Calculated properties

## clean (0001) surface of ruthenium, band of the N-C stretch of CH3 bonded to N (one mode per cell) at the reacting site after the step NMe2* → NMe* + CH3* (earlier: NMe2 is adsorbed alone), A_cell = 1.0 nm²
r²SCAN+rVV10 results
remark: such values missed their lab check in r2SCAN+rVV10; the product may have lower forms
harmonic frequency: 1071 cm⁻¹

## gas-phase oxygen atom transfer reaction IrH(CO)3 + N2O → IrH(O)(CO)3 + N2
PW6B95-D3(BJ) on a saddle from the learned potential OrbMol-v2 results
remark: not checked against measurements; DFT didn't confirm this saddle
electronic energy of the singlet transition state relative to the separated reactants: 199.0 kJ mol⁻¹

## surface-bound atomic fluorine on copper (111), weakest-bound F at 5.9 atoms/nm² (3/cell), most stable site, others still adsorbed
rev-vdW-DF2 results
wavenumber ν̃ of the lowest of three localised fluorine vibrations in a static lattice: 119 cm⁻¹
second lowest of the three F normal-mode frequencies in a rigid host: 147 cm⁻¹
frequency ν of the stiffest of the three localized F modes with the host held fixed: 319 cm⁻¹

## α-cristobalite SiO2(101) slab with single (Q3) silanols at a coverage of 4.9 nm⁻², V atom (in C3H7O2V; bonded to 2 O, and to 2 O of the surface) of the adsorbed product of the step O-VO(OiPr)2* + H → O-VO(OiPr)* + iPrOH (earlier: VO(OiPr)3 binds at O-H and loses OiPr as iPrOH), surface concentration Γ = 0.61 nm⁻²
PBEsol ΔSCF on r²SCAN+rVV10 geometries results
remark: not checked against measurements; the product may have lower forms; about the mean of a spin-split line; less sure for a transition metal in a compound
core-level V 2p3/2 binding-energy shift (relative to V bonded to 4 O in gaseous VO(OiPr)3): -0.84 eV